Computed values

At the HSE06 hybrid DFT level, Cd on Si's site in beta-Si3N4 [P63/m] (charge -1, spin 1/2, about Cs symmetry, nucleus: Si with 4 N at 1.64 to 1.77 Å, 3.61 Å from the atom with the most spin, mean of 2 alike) (remark: the isotropic part lacks core polarization) shows an eigenvalue of A(²⁹Si) closest to zero of 2.54 MHz, a ²⁹Si A-tensor principal component of second-largest magnitude of 3.50 MHz and a ²⁹Si A-tensor eigenvalue of greatest magnitude of 3.61 MHz.
According to HSE06 hybrid DFT, magnesium substituting for silicon paired with nitrogen substituting for carbon in 4H-SiC (4H polytype, charge +1, spin 1, on the hexagonal site of C and the quasi-cubic site of Si, about Cs symmetry, nucleus: Si with 4 C at 1.85 to 1.88 Å, 1.85 Å from the atom with the most spin, mean of 2 alike, the lower in isotropic coupling's size of 2 such) (remark: the isotropic part lacks core polarization) has an eigenvalue of A(²⁹Si) closest to zero of 11.2 MHz, a ²⁹Si A-tensor principal component of second-largest magnitude of 12.5 MHz and a ²⁹Si A-tensor eigenvalue of greatest magnitude of 13.0 MHz.
According to HSE06 hybrid DFT, selenium at a substitutional site paired with tellurium at a substitutional site in Si (charge +1, spin 1/2, about C3v symmetry, nucleus: Si with 4 Si at 2.36 Å, 5.81 Å from the atom with the most spin, mean of 6 alike) (remark: probably depends on the cell's size; sensitive to the k-mesh; the isotropic part lacks core polarization) has an eigenvalue of A(²⁹Si) closest to zero of -16.6 MHz, a ²⁹Si A-tensor principal component of second-largest magnitude of -16.8 MHz and a ²⁹Si A-tensor eigenvalue of greatest magnitude of -18.0 MHz.
At the HSE06 hybrid DFT level, vanadium (V, which isn't a vacancy) on Hf's site in HfSiO4 [I41/amd] (charge -2, spin 3/2, about C2v symmetry, nucleus: Si with 4 O at 1.60 to 1.64 Å, 3.73 Å from the atom with the most spin, mean of 2 alike) (remark: the isotropic part lacks core polarization) shows an eigenvalue of A(²⁹Si) closest to zero of -4.68 MHz, a ²⁹Si A-tensor principal component of second-largest magnitude of -4.88 MHz and a ²⁹Si A-tensor eigenvalue of greatest magnitude of -6.20 MHz.
According to HSE06 hybrid DFT, sulfur substituting for silicon in zinc-blende Si0.5Ge0.5 [F-43m, No. 216] (an ordered alloy, charge +1, spin 1/2, about Td symmetry, nucleus: Si with 4 Ge at 2.40 to 2.41 Å, 5.97 Å from the atom with the most spin, mean of 12 alike) (remark: the isotropic part lacks core polarization) has an eigenvalue of A(²⁹Si) closest to zero of -12.4 MHz, a ²⁹Si A-tensor principal component of second-largest magnitude of -12.6 MHz and a ²⁹Si A-tensor eigenvalue of greatest magnitude of -14.3 MHz.